First-principles data

According to r2SCAN+rVV10, atomic F adsorbed on bare Ru(10-10) (coverage 1.09 per nm²) has a shortest bond from adsorbate F to surface Ru of 2.11 Å.